Relaxed structures from a DFT study of an ordered monolayer of the sulfonic acid C6H6O3S (R-SO3H → RSO3* + ½ H2, R = phenyl) on bare Ru(0001)

They can include metastable forms, forms that only their symmetry keeps from distorting, and reference structures, such as a clean host or a free molecule. Many lattices were held, and may come from another functional. Learned potentials proposed many of the starting structures, and made any amorphous part.

A slab (12 C, 10 H, 6 O, 28 Ru and 2 S atoms), relaxed in rev-vdW-DF2 with the first 14 atoms held:
58
Lattice="-9.4395 2.3357 0 0 -4.6713 0 0 0 30" pbc="T T F"
Ru -5.394 -3.114 1
Ru -2.697 -3.114 1
Ru 0 -3.114 1
Ru -6.742 -0.779 1
Ru -4.045 -0.779 1
Ru -1.349 -0.779 1
Ru -8.091 1.557 1
Ru -1.349 -3.893 3.126
Ru -8.091 -1.557 3.126
Ru -5.394 -1.557 3.126
Ru -2.697 -1.557 3.126
Ru 0 -1.557 3.126
Ru -6.742 0.779 3.126
Ru -4.045 0.779 3.126
Ru -5.396 -3.116 5.279
Ru -2.695 -3.116 5.269
Ru -9.434 -0.78 5.279
Ru -6.741 -0.778 5.29
Ru -4.043 -0.783 5.272
Ru -1.348 -0.781 5.272
Ru -8.089 1.558 5.29
Ru -1.372 -3.904 7.327
Ru -8.09 -1.561 7.342
Ru -5.379 -1.556 7.331
Ru -2.695 -1.556 7.29
Ru -0.013 -1.556 7.33
Ru -6.739 0.775 7.341
Ru -4.017 0.766 7.327
O -1.307 -3.835 9.52
O -5.312 -1.689 9.534
O -0.083 -1.69 9.533
O -8.262 -1.48 9.545
O -4.088 0.838 9.519
O -6.572 0.857 9.545
S -5.319 -3.119 9.934
S -0.075 -3.119 9.934
C -5.285 -3.112 11.698
C -0.108 -3.111 11.698
H -6.694 -1.478 11.814
H -3.888 -0.075 11.807
H -1.515 -0.066 11.811
H -8.132 0.853 11.808
C -0.915 -4.024 12.378
C -6.085 -2.188 12.379
C -8.743 0.146 12.375
C -4.483 0.641 12.377
C -0.919 -4.004 13.774
C -6.066 -2.185 13.773
C -8.759 0.151 13.769
C -4.475 0.659 13.772
H -6.675 -1.458 14.313
H -3.867 -0.065 14.317
H -1.531 -0.052 14.321
H -8.145 0.875 14.308
C -5.259 -3.091 14.469
C -0.129 -3.086 14.467
H -5.246 -3.08 15.562
H -0.141 -3.073 15.561

A slab (12 C, 10 H, 6 O, 28 Ru and 2 S atoms), relaxed in rev-vdW-DF2 with the first 14 atoms held:
58
Lattice="-5.394 -4.6713 0 1.3485 -7.007 0 0 0 30" pbc="T T F"
Ru -4.045 -10.121 1
Ru -2.697 -7.786 1
Ru 0 -7.786 1
Ru -4.045 -5.45 1
Ru -1.348 -5.45 1
Ru -2.697 -3.114 1
Ru 0 -3.114 1
Ru -4.045 -8.564 3.126
Ru -1.348 -8.564 3.126
Ru -2.697 -6.228 3.126
Ru 0 -6.228 3.126
Ru -4.045 -3.893 3.126
Ru -1.348 -3.893 3.126
Ru 0 -1.557 3.126
Ru -4.043 -10.131 5.274
Ru -2.695 -7.779 5.277
Ru 0.008 -7.777 5.269
Ru -1.344 -5.45 5.28
Ru -4.035 -5.442 5.298
Ru -2.699 -3.12 5.276
Ru -0.007 -3.11 5.281
Ru -4.062 -8.574 7.298
Ru -1.335 -8.544 7.304
Ru 0.003 -6.231 7.303
Ru -1.343 -3.914 7.34
Ru -0.001 -1.526 7.337
Ru -2.67 -6.233 7.36
Ru -4.066 -3.892 7.367
O -1.261 -8.645 9.418
O -4.134 -8.477 9.4
O 0.123 -1.594 9.545
O -1.469 -3.848 9.557
O -2.828 -6.402 9.674
O -3.913 -3.718 9.676
S -4.108 -7.096 9.946
S -2.635 -3.021 9.956
H -4.181 -9.552 11.419
H -1.226 -7.585 11.458
C -4.273 -7.407 11.683
C -2.487 -2.726 11.696
C -4.258 -8.733 12.138
C -1.161 -8.413 12.168
H -4.502 -5.32 12.175
H -2.272 -4.82 12.167
C -4.417 -6.337 12.566
C -2.363 -3.808 12.569
C -4.335 -8.973 13.509
C -1.113 -8.191 13.543
H -4.311 -10.003 13.876
H -1.144 -7.165 13.921
C -4.471 -6.594 13.936
C -2.341 -3.568 13.943
C -4.42 -7.908 14.408
C -2.4 -2.26 14.431
H -4.58 -5.762 14.638
H -2.253 -4.41 14.636
H -4.468 -8.102 15.483
H -2.377 -2.08 15.508

A slab (12 C, 10 H, 6 O, 28 Ru and 2 S atoms), relaxed in rev-vdW-DF2 with the first 14 atoms held:
58
Lattice="-9.4395 2.3357 0 0 -4.6713 0 0 0 30" pbc="T T F"
Ru -5.394 -3.114 1
Ru -2.697 -3.114 1
Ru 0 -3.114 1
Ru -6.742 -0.779 1
Ru -4.045 -0.779 1
Ru -1.349 -0.779 1
Ru -8.091 1.557 1
Ru -1.349 -3.893 3.126
Ru -8.091 -1.557 3.126
Ru -5.394 -1.557 3.126
Ru -2.697 -1.557 3.126
Ru 0 -1.557 3.126
Ru -6.742 0.779 3.126
Ru -4.045 0.779 3.126
Ru -5.389 -3.117 5.281
Ru -2.697 -3.116 5.286
Ru -9.432 -0.782 5.274
Ru -6.746 -0.782 5.274
Ru -4.042 -0.78 5.286
Ru -1.35 -0.781 5.281
Ru -8.089 1.563 5.266
Ru -1.329 -3.904 7.329
Ru -8.088 -1.565 7.297
Ru -5.409 -1.567 7.329
Ru -2.693 -1.562 7.336
Ru -9.415 0.782 7.326
Ru -6.764 0.783 7.326
Ru -4.045 0.774 7.336
O -1.267 -3.77 9.53
O -2.534 -1.641 9.535
O -0.049 -1.628 9.518
O -5.475 -1.429 9.529
O -6.69 0.713 9.518
O -4.204 0.698 9.534
S -1.289 -2.34 9.928
S -5.45 0 9.927
C -1.265 -2.34 11.693
C -5.475 -0.001 11.692
H -4.08 -3.034 11.843
H -9.314 -1.655 11.778
H -6.865 -1.652 11.771
H -2.661 -0.702 11.838
C -0.447 -3.26 12.354
C -2.041 -1.412 12.39
C -6.294 -0.921 12.35
C -4.7 0.926 12.392
C -0.413 -3.244 13.748
C -6.332 -0.907 13.744
C -1.998 -1.412 13.785
C -4.746 0.923 13.787
H -4.145 -3.026 14.342
H -9.242 -1.639 14.281
H -6.945 -1.638 14.273
H -2.6 -0.687 14.337
C -1.185 -2.323 14.463
C -5.562 0.011 14.462
H -1.157 -2.322 15.556
H -5.592 0.01 15.554

A slab (12 C, 10 H, 6 O, 32 Ru and 2 S atoms), relaxed in rev-vdW-DF2 with the first 16 atoms held:
62
Lattice="0 9.3427 0 -5.394 0 0 0 0 30" pbc="T T F"
Ru -2.697 1.557 1
Ru 0 1.557 1
Ru -4.045 3.893 1
Ru -1.349 3.893 1
Ru -2.697 6.228 1
Ru 0 6.228 1
Ru -4.045 8.564 1
Ru -1.349 8.564 1
Ru -4.045 0.779 3.126
Ru -1.349 0.779 3.126
Ru -2.697 3.114 3.126
Ru 0 3.114 3.126
Ru -4.045 5.45 3.126
Ru -1.349 5.45 3.126
Ru -2.697 7.786 3.126
Ru 0 7.786 3.126
Ru -2.696 1.555 5.269
Ru 0 1.555 5.268
Ru -4.044 3.891 5.268
Ru -1.349 3.891 5.277
Ru -5.393 6.226 5.268
Ru -2.697 6.227 5.269
Ru -4.045 8.562 5.277
Ru -1.349 8.562 5.268
Ru -4.044 0.783 7.339
Ru -1.35 0.776 7.289
Ru -5.386 3.109 7.334
Ru -2.7 3.109 7.34
Ru -4.046 5.448 7.289
Ru -1.348 5.455 7.339
Ru -2.693 7.782 7.34
Ru -0.007 7.779 7.334
O -0.089 3.182 9.538
O -5.304 7.85 9.538
O -4.057 0.654 9.554
O -2.567 3.176 9.554
O -1.342 5.325 9.554
O -2.825 7.851 9.554
S -1.325 3.892 9.949
S -4.07 8.564 9.949
C -1.312 3.887 11.715
C -4.082 8.558 11.715
H -2.534 0.725 11.824
H -5.142 2.402 11.833
H -2.868 5.389 11.825
H -0.244 7.064 11.834
C -3.193 0.059 12.389
C -0.44 3.033 12.397
C -2.205 4.727 12.389
C -4.949 7.699 12.397
C -3.174 0.036 13.783
C -0.47 3.024 13.793
C -2.221 4.706 13.784
C -4.917 7.688 13.794
H -2.484 0.691 14.321
H -5.185 2.364 14.339
H -2.914 5.358 14.322
H -0.197 7.024 14.34
C -1.357 3.856 14.484
C -4.033 8.523 14.484
H -1.375 3.844 15.576
H -4.014 8.511 15.576

A slab (12 C, 10 H, 6 O, 32 Ru and 2 S atoms), relaxed in rev-vdW-DF2 with the first 16 atoms held:
62
Lattice="-6.7425 -2.3357 0 1.3485 -7.007 0 0 0 30" pbc="T T F"
Ru -5.394 -7.786 1
Ru -2.697 -7.786 1
Ru -4.045 -5.45 1
Ru -1.349 -5.45 1
Ru -5.394 -3.114 1
Ru -2.697 -3.114 1
Ru 0 -3.114 1
Ru -1.349 -0.779 1
Ru -4.045 -8.564 3.126
Ru -5.394 -6.228 3.126
Ru -2.697 -6.228 3.126
Ru 0 -6.228 3.126
Ru -4.046 -3.893 3.126
Ru -1.349 -3.893 3.126
Ru -2.697 -1.557 3.126
Ru 0 -1.557 3.126
Ru -5.397 -7.781 5.272
Ru -2.7 -7.783 5.274
Ru -4.05 -5.449 5.273
Ru -1.357 -5.445 5.274
Ru -5.401 -3.11 5.275
Ru -2.699 -3.11 5.273
Ru -0.003 -3.112 5.275
Ru -1.354 -0.779 5.272
Ru -4.047 -8.537 7.342
Ru -5.395 -6.228 7.3
Ru -2.721 -6.239 7.344
Ru -0.007 -6.225 7.332
Ru -4.052 -3.889 7.336
Ru -1.352 -3.867 7.345
Ru -2.699 -1.556 7.299
Ru -0.024 -1.569 7.343
O -4.038 -8.681 9.546
O -2.582 -6.176 9.548
O -0.116 -6.167 9.54
O 0.11 -1.502 9.549
O -1.338 -4.018 9.556
O -4.168 -3.82 9.55
S -5.407 -3.1 9.95
S -1.349 -5.448 9.95
C -1.339 -5.463 11.716
C -5.415 -3.103 11.716
H -0.289 -7.352 11.803
H -6.084 -5.16 11.802
H -3.417 -8.055 11.858
H -2.386 -3.579 11.857
C -0.757 -6.549 12.378
C -1.942 -4.41 12.41
C -5.783 -4.28 12.377
C -5.035 -1.952 12.41
C -0.775 -6.57 13.773
C -1.953 -4.448 13.805
C -5.769 -4.297 13.772
C -5.025 -1.987 13.807
H -0.312 -7.405 14.303
H -6.059 -5.208 14.301
H -3.384 -8.1 14.363
H -2.423 -3.634 14.36
C -1.371 -5.524 14.484
C -5.391 -3.154 14.484
H -1.38 -5.545 15.577
H -5.385 -3.172 15.577

A slab (12 C, 10 H, 6 O, 32 Ru and 2 S atoms), relaxed in rev-vdW-DF2 with the first 16 atoms held:
62
Lattice="-2.697 9.3427 0 -5.394 0 0 0 0 30" pbc="T T F"
Ru -5.394 1.557 1
Ru -2.697 1.557 1
Ru -4.045 3.893 1
Ru -1.349 3.893 1
Ru -5.394 6.228 1
Ru -2.697 6.228 1
Ru -6.742 8.564 1
Ru -4.045 8.564 1
Ru -4.045 0.779 3.126
Ru -1.349 0.779 3.126
Ru -5.394 3.114 3.126
Ru -2.697 3.114 3.126
Ru -6.742 5.45 3.126
Ru -4.045 5.45 3.126
Ru -5.394 7.786 3.126
Ru -2.697 7.786 3.126
Ru -5.395 1.559 5.273
Ru -2.696 1.558 5.271
Ru -4.047 3.896 5.274
Ru -1.349 3.897 5.282
Ru -5.389 6.229 5.281
Ru -2.702 6.23 5.283
Ru -6.743 8.557 5.279
Ru -4.045 8.566 5.283
Ru -4.046 0.787 7.327
Ru -1.349 0.781 7.293
Ru -5.39 3.113 7.336
Ru -2.707 3.113 7.331
Ru -6.743 5.451 7.346
Ru -4.046 5.458 7.302
Ru -5.375 7.78 7.348
Ru -2.718 7.781 7.351
O -4.037 0.693 9.515
O -5.516 3.129 9.539
O -2.602 3.147 9.53
O -6.732 5.279 9.582
O -5.496 7.893 9.57
O -2.593 7.911 9.572
S -1.361 3.841 9.952
S -6.734 8.613 9.953
H -0.444 0.567 11.732
C -1.362 3.774 11.716
C -6.735 8.704 11.718
H -3.141 2.552 11.813
H -4.96 4.97 11.845
H -4.921 7.561 11.93
C -5.064 0.086 12.337
C -2.357 3.055 12.385
C -5.728 4.428 12.402
C -5.717 8.096 12.453
C -5.069 0.187 13.726
C -2.318 3.003 13.78
C -5.706 4.368 13.794
C -5.738 8.206 13.845
H -0.469 0.754 14.219
H -3.09 2.445 14.315
H -4.908 4.872 14.344
H -4.943 7.74 14.433
C -1.303 3.659 14.482
C -6.758 8.917 14.48
H -1.281 3.617 15.574
H -6.767 8.999 15.57

A slab (6 C, 5 H, 3 O, 20 Ru and 1 S atoms), relaxed in rev-vdW-DF2 with the first 10 atoms held:
35
Lattice="-6.7425 -2.3357 0 0 -4.6713 0 0 0 30" pbc="T T F"
Ru -4.045 -5.45 1
Ru -5.394 -3.114 1
Ru -2.697 -3.114 1
Ru 0 -3.114 1
Ru -1.349 -0.779 1
Ru -5.394 -6.228 3.126
Ru -4.045 -3.893 3.126
Ru -1.349 -3.893 3.126
Ru -2.697 -1.557 3.126
Ru 0 -1.557 3.126
Ru -6.738 -5.457 5.271
Ru -4.042 -5.457 5.279
Ru -5.395 -3.121 5.27
Ru -2.695 -3.121 5.277
Ru -1.348 -0.784 5.28
Ru -5.421 -6.232 7.31
Ru -6.712 -3.895 7.31
Ru -2.696 -1.566 7.342
Ru -4.084 -3.91 7.356
Ru -1.305 -3.911 7.359
O -2.703 -1.692 9.539
O -3.945 -3.819 9.556
O -1.451 -3.822 9.581
S -2.698 -3.117 9.966
C -2.739 -3.084 11.729
H -4.384 -1.677 11.738
H -1.107 -4.479 11.945
C -3.708 -2.285 12.345
C -1.843 -3.862 12.465
C -3.777 -2.272 13.737
C -1.924 -3.834 13.858
H -4.52 -1.645 14.234
H -1.237 -4.443 14.45
C -2.887 -3.045 14.491
H -2.946 -3.03 15.582

A slab (6 C, 5 H, 3 O, 20 Ru and 1 S atoms), relaxed in rev-vdW-DF2 with the first 10 atoms held:
35
Lattice="-6.7425 -2.3357 0 0 -4.6713 0 0 0 30" pbc="T T F"
Ru -4.045 -5.45 1
Ru -5.394 -3.114 1
Ru -2.697 -3.114 1
Ru 0 -3.114 1
Ru -1.349 -0.779 1
Ru -5.394 -6.228 3.126
Ru -4.045 -3.893 3.126
Ru -1.349 -3.893 3.126
Ru -2.697 -1.557 3.126
Ru 0 -1.557 3.126
Ru -6.737 -5.457 5.271
Ru -4.042 -5.456 5.279
Ru -5.395 -3.121 5.271
Ru -2.695 -3.121 5.277
Ru -1.348 -0.784 5.279
Ru -5.42 -6.232 7.31
Ru -6.712 -3.894 7.31
Ru -2.695 -1.567 7.342
Ru -4.085 -3.91 7.358
Ru -1.304 -3.91 7.357
O -2.693 -1.696 9.531
O -3.943 -3.82 9.572
O -1.445 -3.822 9.568
S -2.693 -3.12 9.965
C -2.69 -3.077 11.728
H -0.534 -3.118 11.841
H -4.847 -3.032 11.844
C -1.467 -3.057 12.404
C -3.91 -3.008 12.406
C -1.474 -2.967 13.796
C -3.898 -2.918 13.798
H -0.527 -2.953 14.341
H -4.843 -2.867 14.344
C -2.684 -2.896 14.491
H -2.682 -2.827 15.581
